{"formula": "As10Ge40S7Te43 glass", "xc": "r²SCAN with HSE06's shift", "remark": "a learned potential made the glass", "refractive index (1550 nm)": 4.129}
{"formula": "As7Sb27Se66 glass", "xc": "r²SCAN+rVV10", "remark": "a learned potential made the glass", "ρ [g/cm^3]": 4.984, "Young's modulus [GPa]": 19.3, "bond length averaged over all bonds [angstrom]": 2.576, "formation energy E_f [eV atom⁻¹]": -0.109}
{"formula": "amorphous Si95Ca5 oxynitride with 25% N", "xc": "r2SCAN", "remark": "a learned potential made the glass", "static relative permittivity εr": 5.38}
{"formula": "amorphous Zr53Hf40La7 oxynitride with 50% N", "xc": "r2SCAN", "remark": "a learned potential made the glass", "static relative permittivity εr": 30.6}
{"formula": "Zr0.62Al0.2Ge0.18O1.9 glass", "xc": "r²SCAN with HSE06's shift", "remark": "a learned potential made the glass", "calculated band gap energy by the Tauc method [eV]": 5.31, "refractive index (633 nm)": 2.045}
{"formula": "Si0.58Al0.37Y0.05O1.79 glass", "xc": "r2SCAN", "remark": "a learned potential made the glass", "static relative permittivity εr": 5.37}
{"formula": "Zr0.34Hf0.33Y0.33O1.835 glass", "xc": "r²SCAN with HSE06's shift", "remark": "a learned potential made the glass", "calculated band gap energy by the Tauc method [eV]": 5.35, "refractive index (633 nm)": 2.077}
{"formula": "Al0.63B0.37OxNy glass (N/(N+O) = 0.32)", "xc": "r²SCAN with HSE06's shift", "remark": "a learned potential made the glass", "calculated band gap energy by the Tauc method [eV]": 5.38, "refractive index (633 nm)": 1.747}
{"formula": "As24Ge5Sb22Se49 glass", "xc": "r²SCAN with HSE06's shift", "remark": "a learned potential made the glass", "refractive index (1550 nm)": 3.294}
{"formula": "Zr0.54La0.46O1.77 glass", "xc": "r2SCAN", "remark": "a learned potential made the glass", "static relative permittivity εr": 24.8}
{"formula": "Ge5Se75Te20 glass", "xc": "r²SCAN with HSE06's shift", "remark": "a learned potential made the glass", "refractive index (1550 nm)": 3.096}
{"formula": "57.1SiO2·21.4B2O3·21.4P2O5 glass", "xc": "r²SCAN with HSE06's shift", "remark": "a learned potential made the glass", "calculated band gap energy by the Tauc method [eV]": 7.58, "refractive index (633 nm)": 1.493}